- bcc Mo(100) after random deposition of 8.2 C atoms/nm² and subsequent annealing, averaged over 2 configurations, surface cell area 159 Å²: DFT (r2SCAN) (remark: the bare face reconstructs in this cell) average Mo–C bond length between deposited atoms and the substrate 2.20 Å